- Cs2NaGaF6 (space group #225): B3LYP lowest optical phonon at the zone centre (negative if imaginary) 78.66 cm⁻¹
- Pb3SnO (space group #221), cell parameters taken from Ca3SnO: DFT-LDA lowest optical phonon at the zone centre (negative if imaginary) 47.30 cm⁻¹
- InAl3AsSb3 (space group #8), (001) biaxial strain, ε∥ = +3%, ε⊥ = 0: SevenNet-0 (machine-learned potential) lowest optical phonon at the zone centre (negative if imaginary) 48.84 cm⁻¹
- ScPd2Ag (space group #123), cell parameters taken from ScPd2Cu: r2SCAN meta-GGA lowest optical phonon at the zone centre (negative if imaginary) 148.7 cm⁻¹, resistivity from phonons at 300 K (in the basal plane) 10.84 μΩ cm, resistivity from phonons at 300 K (along c) 11.33 μΩ cm, electron-phonon coupling constant λ 0.065, electrons' mean free path at 300 K 54.85 nm